* a 2-atom Au cluster on Cu(100), lowest heaped or upright form: r²SCAN+rVV10 shortest Au-Au distance within the cluster 2.52 Å, shortest distance to a surface Cu atom 2.52 Å, net Bader charge on the cluster -0.50 e, net Hirshfeld spin moment on the cluster 0.0 μB, adhesion energy against the free cluster frozen in this shape (positive if bound) 3.34 eV
* 4-atom cluster of gold on an α-cristobalite SiO2(101) slab terminated with 4.9 single silanols nm⁻², most stable 3D or vertical isomer: r²SCAN+rVV10 (remark: may include a change of the surface itself) shortest Au-Au distance within the cluster 2.53 Å, shortest distance to a surface O atom 2.28 Å, net Bader charge on the cluster -0.09 e, net Hirshfeld spin moment on the cluster 0.0 μB, adhesion energy against the free cluster frozen in this shape (positive if bound) 1.97 eV